When SiH2(NEt2)2 adsorbed on bare CoSi2(111), ending in a Si-Co-Si trilayer (coverage 0.91 per nm², intact) is calculated with r²SCAN+rVV10 (remark: partly dissociated, with a bond stretched by over 18%; at best metastable, as a reacted form is lower in r2SCAN+rVV10), the net Bader charge on the adsorbate is -0.86 e and the work function change on adsorption is -1.46 eV.
We ran r²SCAN+rVV10 on CF2/chlorinated rutile-TiO2(110) (Cl_t 2.6 nm⁻², Cl_br 2.6 nm⁻²) (coverage 0.87 × 10¹⁴ cm⁻², molecular state) (remark: the gap nearly closes, so it's sensitive to the cell and method; a bond of the surface opens) and found that its net Bader charge on the adsorbate is 1.28 e, its vacuum level shift on adsorption is -0.87 eV and its magnitude of the adsorbate's Hirshfeld spin moment is 0.00 μB.
We ran r²SCAN+rVV10 on InMe3 adsorbed on aminated monoclinic HfO2(001), with 3.8 bridging NH2 and 3.8 bridging OH per nm² (coverage 0.95 × 10¹⁴ cm⁻², molecular state) (remark: the surface is metastable, as it has a lower form) and found that its net Bader charge on the adsorbate is -0.05 e and its vacuum level shift on adsorption is 0.60 eV.
When MoOF on O/Mo(110) at an O precoverage of 6.2 atoms/nm² (A = 1.12 nm²) is calculated with rev-vdW-DF2 (remark: the layer rearranges into a higher form than its reference, and a lower one may exist), the net Bader charge on the adsorbate is -0.71 e, the work function change on adsorption is 0.37 eV and the highest harmonic wavenumber of the adsorbate is 641 cm-1.
We ran rev-vdW-DF2 on the CH3C(CH)O/Rh(111) adsorption system and found that its net Bader charge on the adsorbate is -0.39 e, its work function change on adsorption (one adsorbate per 1.01 nm²) is -0.76 eV and its highest harmonic wavenumber of the adsorbate is 3058 cm-1.
When Hf(NH)Cl3 on Hf/N-terminated HfN(100) is calculated with rev-vdW-DF2, the net Bader charge on the adsorbate is -1.17 e, the work function change on adsorption (one adsorbate per 1.03 nm²) is 0.67 eV and the highest harmonic wavenumber of the adsorbate is 3434 cm-1.
When SiMe3(OH) adsorbed on amorphous SiO2 with 4.1 OH per nm² (coverage 0.69 × 10¹⁴ cm⁻², molecular state) is calculated with r²SCAN+rVV10 (remark: one small patch, and a learned potential made the glass; the surface is metastable, as it has a lower form), the net Bader charge on the adsorbate is 0.04 e and the vacuum level shift on adsorption is -0.11 eV.
When CF3 adsorbed on the clean Ir(111) surface (coverage 0.98 × 10¹⁴ cm⁻², molecular state) is calculated with r²SCAN+rVV10, the net Bader charge on the adsorbate is -0.34 e, the work function change on adsorption is 0.36 eV and the magnitude of the adsorbate's Hirshfeld spin moment is 0.00 μB.
When an otherwise bare RuAl(110) surface with adsorbed acetylacetone enol (coverage 1.00 × 10¹⁴ cm⁻², molecular state) is calculated with r²SCAN+rVV10, the net Bader charge on the adsorbate is -1.20 e and the work function change on adsorption is -0.95 eV.
We ran rev-vdW-DF2 on PH/IrSi(011), Si-terminated, axes b < a < c and found that its net Bader charge on the adsorbate is -0.21 e, its work function change on adsorption (one adsorbate per 1.57 nm²) is -0.08 eV and its highest harmonic wavenumber of the adsorbate is 2236 cm-1.
We ran r²SCAN+rVV10 on SiMe3(NHSiMe3) adsorbed on bare AlN(10-10) (coverage 0.59 × 10¹⁴ cm⁻², molecular state) (remark: at best metastable, as a reacted form is lower in r2SCAN+rVV10) and found that its net Bader charge on the adsorbate is -0.17 e and its vacuum level shift on adsorption is -1.03 eV.
When CHCCHCHC adsorbed on W(110) is calculated with rev-vdW-DF2, the net Bader charge on the adsorbate is -2.13 e, the work function change on adsorption (one adsorbate per 1.14 nm²) is -0.54 eV and the highest harmonic wavenumber of the adsorbate is 3048 cm-1.
When Si(OEt)4 adsorbed on bare MgO(100) (coverage 0.71 × 10¹⁴ cm⁻², molecular state) is calculated with r²SCAN+rVV10, the net Bader charge on the adsorbate is -0.17 e and the vacuum level shift on adsorption is -0.32 eV.
We ran rev-vdW-DF2 on AlCpI adsorbed on Al-terminated θ-CuAl2(001) and found that its net Bader charge on the adsorbate is -0.59 e, its work function change on adsorption (one adsorbate per 1.46 nm²) is -0.15 eV and its highest harmonic wavenumber of the adsorbate is 3155 cm-1.
We ran r²SCAN+rVV10 on H2O2 adsorbed on β-Si3N4(0001) with 6.0 NH2 and 6.0 NH per nm² (coverage 0.67 per nm², intact) and found that its net Bader charge on the adsorbate is -0.13 e and its vacuum level shift on adsorption is 0.63 eV.
When the CH3C/Ru(10-15) adsorption system is calculated with rev-vdW-DF2, the net Bader charge on the adsorbate is -0.53 e, the work function change on adsorption (one adsorbate per 1.35 nm²) is -0.17 eV and the highest harmonic wavenumber of the adsorbate is 2956 cm-1.
We ran r²SCAN+rVV10 on the CH2F2 adsorption complex on fully NH-terminated TiN(111), the NH sitting in the following N layer positions (coverage 1.08 × 10¹⁴ cm⁻², molecular state) (remark: an idealized termination) and found that its net Bader charge on the adsorbate is -0.02 e and its work function change on adsorption is 0.20 eV.
When W(NtBu)2(NMe2)2 adsorbed on hydroxylated hexagonal La2O3(0001), with 10.0 OH per nm² (coverage 0.83 × 10¹⁴ cm⁻², molecular state) is calculated with r²SCAN+rVV10 (remark: one of several forms of this termination; the surface is metastable, as it has a lower form; a bond of the surface opens), the net Bader charge on the adsorbate is -0.06 e and the vacuum level shift on adsorption is 0.04 eV.
When Ru(EtCp)2 adsorbed on a free monolayer of WSe2 (coverage 0.66 × 10¹⁴ cm⁻², molecular state) is calculated with r²SCAN+rVV10, the net Bader charge on the adsorbate is -0.03 e and the vacuum level shift on adsorption is -0.05 eV.
When Ti(CH3NCH2) adsorbed on Si-terminated C54-TiSi2(111) is calculated with rev-vdW-DF2, the net Bader charge on the adsorbate is 0.47 e, the work function change on adsorption (one adsorbate per 1.36 nm²) is -0.51 eV and the highest harmonic wavenumber of the adsorbate is 3011 cm-1.
When HF adsorption on fluorinated bixbyite Y2O3(111), bridging F coverage 3.1 nm⁻² (coverage 0.52 × 10¹⁴ cm⁻², molecular state) is calculated with r²SCAN+rVV10 (remark: at best metastable, as a reacted form is lower in r2SCAN+rVV10), the net Bader charge on the adsorbate is -0.06 e and the vacuum level shift on adsorption is 0.14 eV.
When adsorbed WF2 on Si-terminated tetragonal WSi2(112) is calculated with rev-vdW-DF2 (remark: some starts fell apart, so it may be short-lived), the net Bader charge on the adsorbate is -0.12 e, the work function change on adsorption (one adsorbate per 1.24 nm²) is 0.70 eV and the highest harmonic wavenumber of the adsorbate is 574 cm-1.
When cyclo[C(CH2CH3)(SiI2)CHCHCHCH] adsorbate on the Si-terminated (111) surface of NiSi2 is calculated with rev-vdW-DF2, the net Bader charge on the adsorbate is -1.16 e, the work function change on adsorption (one adsorbate per 1.54 nm²) is -0.26 eV and the highest harmonic wavenumber of the adsorbate is 3095 cm-1.
We ran r²SCAN+rVV10 on Pt(MeCp)Me3 adsorbed on bare β-Ga2O3(010) (coverage 0.73 per nm², intact) (remark: partly dissociated, with a bond stretched by over 18%; the surface is metastable, as it has a lower form) and found that its net Bader charge on the adsorbate is 0.27 e and its vacuum level shift on adsorption is -1.05 eV.
When Mo(HCl)(NH2)Cl3 adsorbed on the Mo/N-terminated (001) surface of β-Mo2N is calculated with rev-vdW-DF2, the net Bader charge on the adsorbate is -1.09 e, the work function change on adsorption (one adsorbate per 1.08 nm²) is -0.45 eV and the highest harmonic wavenumber of the adsorbate is 3388 cm-1.
We ran rev-vdW-DF2 on MoO2Cl2 adsorbed on (112)-oriented, Si-terminated tetragonal MoSi2 after prior adsorption of 7.3 H atoms/nm² (A = 1.24 nm²) (remark: the surface itself rearranges; the layer rearranges into a higher form than its reference, and a lower one may exist; an adsorbed state may be short-lived; it may split as it lands) and found that its net Bader charge on the adsorbate is -2.07 e, its work function change on adsorption is 0.32 eV and its highest harmonic wavenumber of the adsorbate is 655 cm-1.
We ran r²SCAN+rVV10 on atomic H adsorbed on bare diamond(100), with symmetric dimers (2×1) (θ = 0.99 nm⁻²) and found that its net Bader charge on the adsorbate is 0.04 e, its vacuum level shift on adsorption is -0.28 eV and its magnitude of the adsorbate's Hirshfeld spin moment is 0.01 μB.
When MoO2Cl2 adsorbed on the fluorinated m-ZrO2(-111) surface with a surface F density of 18.0 nm⁻² (coverage 0.75 × 10¹⁴ cm⁻², molecular state) is calculated with r²SCAN+rVV10 (remark: the surface is metastable, as it has a lower form; a bond of the surface opens), the net Bader charge on the adsorbate is 0.07 e and the vacuum level shift on adsorption is -0.50 eV.
We ran r²SCAN+rVV10 on Al(CH3)3 on a clean Al(111) slab (coverage 0.91 × 10¹⁴ cm⁻², molecular state) (remark: some Bader basins are ill defined) and found that its net Bader charge on the adsorbate is -0.14 e.
When AsH3 adsorbed on bare Cu(111) (coverage 1.14 per nm², intact) is calculated with r²SCAN+rVV10, the net Bader charge on the adsorbate is 0.14 e and the work function change on adsorption is -0.78 eV.
When MoO2Cl2 on bare alpha-MoO3(010) (coverage 0.77 × 10¹⁴ cm⁻², molecular state) is calculated with r²SCAN+rVV10, the net Bader charge on the adsorbate is 0.03 e and the vacuum level shift on adsorption is 0.02 eV.
We ran rev-vdW-DF2 on Sc(CH3NC(CH3)NCH2)(Me-amd) adsorbed on Sc/Si-terminated ScSi(010) (axes c < a < b) (Me-amd: N,N'-dimethylacetamidinate) and found that its net Bader charge on the adsorbate is -1.23 e, its work function change on adsorption (one adsorbate per 1.6 nm²) is -0.24 eV and its highest harmonic wavenumber of the adsorbate is 3049 cm-1.